rhombohedral Mg2Ta2Ir3 [R-3m], Pt incorporated on the Ir sublattice (Pt_Ir) (11-fold site), sublattice concentration 1/12 by HISS => density of states within about 0.4 eV of the Fermi level 0.239 states/eV per atom
Ni3Sb [Pm-3m] by LDA => density of states within about 0.4 eV of the Fermi level 0.780 states/eV per atom
orthorhombic Sr2AgCu3As4 [C222] by r2SCAN+D3(BJ) => density of states within about 0.4 eV of the Fermi level 0.319 states/eV per atom
TaW3SSe7 [P3m1] by rev-vdW-DF2 => density of states within about 0.4 eV of the Fermi level 0.212 states/eV per atom
hexagonal YScPt4Al2 [P-6m2], Sn incorporated on the Al sublattice (Sn_Al), sublattice concentration 1/8 by PBEsol => density of states within about 0.4 eV of the Fermi level 0.499 states/eV per atom
tetragonal Ca3PdAg2 [P4/mmm], neutral Ag-site vacancy (V_Ag), 24 atoms/cell by PBEsol => density of states within about 0.4 eV of the Fermi level 0.565 states/eV per atom
monoclinic Sr2PtI [P21/m] by r2SCAN => density of states within about 0.4 eV of the Fermi level 0.396 states/eV per atom
ZrVN2 [P4/mmm] by AM05 => density of states within about 0.4 eV of the Fermi level 0.756 states/eV per atom, spin polarisation near the Fermi level 38.52 %, largest spin moment on one atom 0.953 μB
monoclinic TaW3S4Se4 [Cm] by SCAN+rVV10 => density of states within about 0.4 eV of the Fermi level 0.256 states/eV per atom
monoclinic Au6Ag2Zn3 [C2/m] by r2SCAN+D4+SOC => density of states within about 0.4 eV of the Fermi level 0.250 states/eV per atom
hexagonal Nb2CN [P-6m2], O incorporated on the N sublattice (O_N) (site 2 of 2), sublattice concentration 1/12 by r2SCAN+D3(BJ)-ATM => density of states within about 0.4 eV of the Fermi level 0.421 states/eV per atom
trigonal Sc6PtBi2 [P31m], neutral Pt antisite on the Bi site (Pt_Bi), 27 atoms/cell by r2SCAN => density of states within about 0.4 eV of the Fermi level 1.041 states/eV per atom